Simulation summary

HSE run on hafnon (hafnium orthosilicate), Bi incorporated on the Hf sublattice (Bi_Hf) finished: distance from the Bi atom to its nearest neighbour, O (charge +1) = 2.12 Å, displacement of the Bi atom from the lattice site (charge +1) = 0.00 Å, distance from the Bi atom to its nearest neighbour, O (charge 0) = 2.20 Å, displacement of the Bi atom from the lattice site (charge 0) = 0.00 Å, distance from the Bi atom to its nearest neighbour, O (charge -1) = 2.26 Å, displacement of the Bi atom from the lattice site (charge -1) = 0.00 Å
HSE run on orthorhombic ordered Hf0.5Zr0.5O2 (space group Cmmm), Bi incorporated on the Zr sublattice (Bi_Zr) finished: distance from the Bi atom to its nearest neighbour, O (charge +1) = 2.08 Å, displacement of the Bi atom from the lattice site (charge +1) = 0.00 Å
DD-RSH-CAM run on m-zirconium dioxide, Bi incorporated on the Zr sublattice (Bi_Zr) finished: distance from the Bi atom to its nearest neighbour, O (charge +1) = 2.05 Å, displacement of the Bi atom from the lattice site (charge +1) = 0.04 Å, distance from the Bi atom to its nearest neighbour, O (charge -1) = 2.16 Å, displacement of the Bi atom from the lattice site (charge -1) = 0.09 Å
r²SCAN run on ordered inverse spinel zinc orthostannate (space group P4_122), Bi incorporated on the Zn sublattice (Bi_Zn), at the 4c position, 4 × O at ⟨d⟩ = 1.99 Å finished: distance from the Bi atom to its nearest neighbour, O (charge +3) = 2.05 Å, displacement of the Bi atom from the lattice site (charge +3) = 0.02 Å, distance from the Bi atom to its nearest neighbour, O (charge +2) = 2.11 Å, displacement of the Bi atom from the lattice site (charge +2) = 0.03 Å, distance from the Bi atom to its nearest neighbour, O (charge +1) = 2.16 Å, displacement of the Bi atom from the lattice site (charge +1) = 0.01 Å